aphthitalite (tripotassium sodium disulfate) by HSE06 => calculated minimum direct band gap 7.57 eV
intermetallic LaNi4Al in Cmmm, #65 by r2SCAN => density 7.57 g/cm^3, decomposition energy ΔE_d (compound minus competing phases) -17 meV atom⁻¹, atomisation energy per atom 4.77 eV per atom, total density of states (TDOS) at E_F 0.37 per eV per atom
sodium aluminum telluride (NaAlTe2) in I-42d, #122 by r2SCAN+rVV10 => total magnetic moment per atom 0.00 μB per atom
MgMoO4·H2O in Fddd, #70 by r2SCAN => density 2.32 g/cm^3, decomposition energy ΔE_d (compound minus competing phases) 70 meV atom⁻¹, atomisation energy per atom 4.86 eV per atom
{Ca7Lu5}[Mg3Sc3Al2](Si10Al2)O48 (dopant: Ce) by ΔSCF with PBEsol => luminescence photon energy ħω_em 2.412 eV
GaN:Ba by HSE06 level and multiphonon plus radiative capture, with detailed balance => temperature of the DLTS peak 635 K
doped Al3GaAsSb3 layer (d = 0.96 µm, N = 1·10¹⁵ cm⁻³) by PBEsol => energy relative to the phase-separated binaries 33.8 meV atom⁻¹
Si: silicon with 3 B and 1 Ga added, and 3 Si removed, structure a1b76d by PBEsol => energy relative to the starting structure -0.67 eV
Li5Si2BO8 in Pc, #7 by r2SCAN => formation energy from the elements -2.65 eV per atom
Ti5Nb5Ge6 in P-6 by r2SCAN => volume 16.5 A^3/atom
Cu2O:N ([N] = 10^15.1 cm⁻³, growth temperature 700 °C, anion share 1) by r2SCAN (remark: in holes, at the solubility limit) => log₁₀(doping limit/cm⁻³) 19.39
lithium scandium ruthenium antimonide (LiScRu4Sb2) in P4/mmm, #123 by r2SCAN => total magnetic moment per atom 0.00 μB per atom
sodium magnesium vanadium oxide (NaMgVO4) in R-3, #148 by r2SCAN => total magnetic moment per atom 0.00 μB per atom
lithium strontium aluminum fluoride in P-31c, #163 by r2SCAN+U ΔSCF, scaled to measurement => est. lowest Eu(II) 4f-to-5d transition energy in absorption 3.39 eV
intermetallic ThNi4In in F-43m, #216 by r2SCAN => density 10.69 g/cm^3, decomposition energy ΔE_d (compound minus competing phases) 37 meV atom⁻¹, atomisation energy per atom 4.81 eV per atom, total density of states (TDOS) at E_F 0.79 per eV per atom
NaBiTeO6 in P312, #149 by HSE06 => calculated minimum direct band gap 3.18 eV
titanium tungsten aluminum carbide (Ti2W4Al2C5) in P-6m2, #187 by r2SCAN => total density of states (TDOS) at E_F 0.16 per eV per atom
BaI2·H2O in Pnma, start: r²SCAN by GW (G0W0 from r2SCAN) => calculated electronic band gap 6.07 eV
hafnium lead boride (Hf2Pb2B) in P-3m1, #164 by r2SCAN => density 11.89 g/cm^3, decomposition energy ΔE_d (compound minus competing phases) 188 meV atom⁻¹, atomisation energy per atom 5.17 eV per atom, total density of states (TDOS) at E_F 0.75 per eV per atom
intermetallic CsRh4Pb4 in I4/m, #87 by PBE => volume 27.8 A^3/atom
Ti2OsAu2 in I4/mmm, (110) surface by r2SCAN+rVV10 => E_vac − E_F 4.73 eV
KLiPt in P4/nmm, (001) surface by r2SCAN+rVV10 => specific surface energy 0.26 J m⁻²
NbO2Br in P21/m, gap: HSE06 by the Bethe-Salpeter equation (on r2SCAN's bands) => Bethe-Salpeter binding energy E_b of the first singlet exciton 0.378 eV, splitting between the lowest singlet and the lowest bright exciton 0.000 meV, total oscillator strength of the lowest bright exciton 0.40 per nm³, f_osc (first bright exciton, optimal polarization) 1.2 per nm³, E(S_1) − E(T_1) 24.3 meV
fergusonite YNbO4 in C2/c by PET-OMat, on slabs that it relaxed and DFT didn't => weighted surface energy of the Wulff shape (slabs relaxed by MLIP only) 0.84 J m⁻², area fraction of the dominant facet family in the Wulff shape (slabs relaxed by MLIP only) 33 %, Wulff shape flatness (slabs relaxed with an MLIP only) 1.63, Wulff shape elongation (slabs relaxed with an MLIP only) 1.07, Wulff shape sphericity from slabs relaxed only with a machine-learned potential 0.89